Calculated properties

[r2SCAN] tetragonal Hf2ZrNi4As4 (I-42m), fixed Hf2ZrNi4Sb4 cell: average nearest-neighbor distance ⟨d_NN⟩ = 2.574 Å, average of the 4 shortest interatomic distances from the As site = 2.611 Å